* Zr4RhBi2 (I4/mcm): r2SCAN meta-GGA elastic modulus c11 144 GPa, elastic modulus c12 53.6 GPa, elastic modulus c13 49.5 GPa, elastic modulus c33 190 GPa, elastic modulus c44 42.1 GPa, elastic modulus c66 58.5 GPa
* C6H9O9P3 (No. 2): r2SCAN+rVV10 average electron effective mass 3.00 mₑ
* Ba2 In1 Zn7 (No. 115): r2SCAN meta-GGA E_form -0.2 eV atom⁻¹
* La2 Pt1 (No. 62): r2SCAN meta-GGA calculated energy gap 0.0 eV